Computed values

## Al2YLa (space group Amm2)
DFT (r2SCAN) results
average atomic basin volume of lanthanum from Bader analysis: 26.9 Å3
average atomic basin volume of yttrium from Bader analysis: 20.2 Å3
average atomic basin volume of aluminum from Bader analysis: 32.2 Å3

## Zn2AuCa2 (space group C2/m)
DFT (r2SCAN) results
average atomic basin volume of calcium from Bader analysis: 15.5 Å3
average atomic basin volume of gold from Bader analysis: 31.7 Å3
average atomic basin volume of zinc from Bader analysis: 26.6 Å3